{"formula": "orthorhombic LaPt2GeSn", "sg": "Pmm2, no. 25", "xc": "DFT (PBE)", "density of states within about 0.2 eV of the Fermi energy [states/eV per atom]": 0.584}
{"formula": "trigonal Hg2Mn2SeTe3", "sg": "P3m1, no. 156", "xc": "DFT (r2SCAN)", "remark": "doubtful: it relaxed to a cell whose proportions differ from the given one's by over 8%", "density of states within about 0.2 eV of the Fermi energy [states/eV per atom]": 0.299, "spin polarization ratio near the Fermi energy [%]": 77.15, "largest on-site spin moment [μ_B]": 3.518}
{"formula": "tetragonal WSe3", "sg": "P4/nmm, no. 129", "xc": "DFT (r2SCAN)", "remark": "doubtful", "density of states within about 0.2 eV of the Fermi energy [states/eV per atom]": 0.296}
{"formula": "trigonal NaGaSSe", "sg": "P3m1, no. 156", "case": "with the lattice vectors of AgGaSSe", "xc": "TPSS", "density of states within about 0.2 eV of the Fermi energy [states/eV per atom]": 0.679}
{"formula": "CdPbO2", "sg": "P4/mmm", "case": "on the lattice of CdHgO2", "xc": "WC", "density of states within about 0.2 eV of the Fermi energy [states/eV per atom]": 0.108}
{"formula": "WMo", "sg": "Imma", "xc": "DFT-LDA", "density of states within about 0.2 eV of the Fermi energy [states/eV per atom]": 0.534}
{"formula": "cubic TaNbCo4", "sg": "F-43m, no. 216", "case": "non-spin-polarized", "xc": "AM05", "density of states within about 0.2 eV of the Fermi energy [states/eV per atom]": 1.528}
{"formula": "Mn6IrPd", "sg": "P-6m2", "case": "-1.6% uniaxial strain along [0001]", "xc": "LDA (VWN)", "density of states within about 0.2 eV of the Fermi energy [states/eV per atom]": 0.729}
{"formula": "SnCuO2", "sg": "P4mm", "xc": "SCAN", "density of states within about 0.2 eV of the Fermi energy [states/eV per atom]": 0.364, "mean Fermi speed [10⁵ m/s]": 3.807}
{"formula": "PdAu6AgIn2", "sg": "P3m1", "xc": "r2SCAN+SOC", "remark": "doubtful", "density of states within about 0.2 eV of the Fermi energy [states/eV per atom]": 0.332}
{"formula": "WMoN2", "sg": "Pmm2", "xc": "WC", "density of states within about 0.2 eV of the Fermi energy [states/eV per atom]": 0.530, "mean Fermi speed [10⁵ m/s]": 5.380}
{"formula": "hexagonal Ir6AgNi", "sg": "P-6m2, no. 187", "xc": "DFT (PBEsol)", "density of states within about 0.2 eV of the Fermi energy [states/eV per atom]": 1.741, "spin polarization ratio near the Fermi energy [%]": -11.42, "largest on-site spin moment [μ_B]": 0.557}
{"formula": "rhombohedral In3Te4", "sg": "R-3m, no. 166", "case": "+1.6% equibiaxial strain in (0001)", "xc": "r2SCAN+rVV10", "density of states within about 0.2 eV of the Fermi energy [states/eV per atom]": 0.216}
{"formula": "trigonal InB3N4", "sg": "P3m1, no. 156", "xc": "revPBE", "density of states within about 0.2 eV of the Fermi energy [states/eV per atom]": 0.143}
{"formula": "Gd2CuO4", "sg": "I4/mmm", "xc": "DFT (PBEsol)", "remark": "doubtful", "density of states within about 0.2 eV of the Fermi energy [states/eV per atom]": 0.110, "spin polarization ratio near the Fermi energy [%]": 6.99}
{"formula": "tetragonal TiWAl6", "sg": "P4/mmm, no. 123", "case": "-1.6% equibiaxial strain in (001)", "xc": "DFT (PBE)", "density of states within about 0.2 eV of the Fermi energy [states/eV per atom]": 0.321, "E_strain [meV/atom]": 7.965, "mean in-plane stress σ_∥ (positive = tensile) [GPa]": -5.287}
{"formula": "trigonal Au3CuSn4", "sg": "P-3m1, no. 164", "case": "uniaxial strain ε = +0.8% along [1-100]", "xc": "DFT (PBEsol)", "density of states within about 0.2 eV of the Fermi energy [states/eV per atom]": 0.347, "E_strain [meV/atom]": 0.196, "uniaxial stress (tension positive) [GPa]": 0.380}
{"formula": "marcasite-type NiSb2", "case": "-1% equibiaxial strain in (010)", "xc": "DFT (PBE)", "density of states within about 0.2 eV of the Fermi energy [states/eV per atom]": 0.430, "E_strain [meV/atom]": 2.450, "mean in-plane stress σ_∥ (positive = tensile) [GPa]": -1.826}
{"formula": "TaNbAsP", "sg": "Imm2", "xc": "PW91", "density of states within about 0.2 eV of the Fermi energy [states/eV per atom]": 0.153, "mean Fermi speed [10⁵ m/s]": 3.294}
{"formula": "tetragonal SrPt2As2", "sg": "P4/nmm, no. 129", "case": "+3% equibiaxial strain in (001)", "xc": "DFT (PBEsol)", "density of states within about 0.2 eV of the Fermi energy [states/eV per atom]": 0.583, "E_strain [meV/atom]": 11.45, "mean in-plane stress σ_∥ (positive = tensile) [GPa]": 2.705}
{"formula": "monoclinic Pt3NiGe2Si2", "sg": "Pm, no. 6", "case": "under +4.5% shear between [010] and [100]", "xc": "DFT (PBEsol)", "density of states within about 0.2 eV of the Fermi energy [states/eV per atom]": 0.286, "E_strain [meV/atom]": 7.274, "shear stress σ_s [GPa]": 3.463}
{"formula": "cubic BaSrRu2O6", "sg": "Fm-3m, no. 225", "xc": "vdW-DF-cx", "density of states within about 0.2 eV of the Fermi energy [states/eV per atom]": 0.587, "spin polarization ratio near the Fermi energy [%]": 6.19, "largest on-site spin moment [μ_B]": 0.952}
{"formula": "hexagonal Re3Co3Pt2", "sg": "P-6m2, no. 187", "xc": "revPBE", "density of states within about 0.2 eV of the Fermi energy [states/eV per atom]": 0.972, "spin polarization ratio near the Fermi energy [%]": -13.62, "largest on-site spin moment [μ_B]": 1.036}
{"formula": "Ta2S5", "sg": "P2/m", "case": "at 3 GPa", "xc": "DFT (r2SCAN)", "density of states within about 0.2 eV of the Fermi energy [states/eV per atom]": 0.468, "enthalpy relative to the Cmmm phase [meV/atom]": -0.310}